DFT results

Calculations on the SnS-type monolayer Pb2STe with Pb and S in the upper half and Pb and Te in the lower half (diagonally displaced polar state, full cell relaxation) with r2SCAN+rVV10 (remark: not checked against measurements) yield a total energy minus that of the polar form of 14.66 meV per 4-atom cell.
With HSE06, we obtain for Er on Mg's site in MgZn3Se4 in P-43m (an ordered alloy) a closest erbium–selenium distance, charge state +1 of 2.68 Å and an off-centre displacement of the Er atom at charge +1 of 0.01 Å.
With rev-vdW-DF2, we obtain for adsorbed SiH3SiH2 on Mo(321) with preadsorbed Br at 6.3 atoms/nm² (1.11 nm² of surface per periodic cell) (remark: the layer rearranges into a higher form than its reference, and a lower one may exist) a total net Bader charge summed over the adsorbate atoms of -0.65 e, a work-function difference between the surface with and without the adsorbate of -0.01 eV and a top harmonic vibrational frequency of the adsorbed species of 2110 cm-1.
With PBEsol, we obtain for the band of the rock of CH3 bonded to N (mixed with the antisymmetric deformation of CH3 bonded to N; the highest in wavenumber of 3 such; one mode per cell) at the reacting site after the step N-H* + Mo(NtBu)2(NMe2)2 → N-Mo(NtBu)2(NMe2)* + HNMe2 on β-Si3N4(0001) with 6.0 NH2/nm² and 6.0 NH/nm² (cell covering 1.5 square nanometres) (remark: not checked against measurements; the product may have lower forms; rough, from few k-points) an infrared intensity per cell, sum of the two in-plane polarizations of 60 km/mol.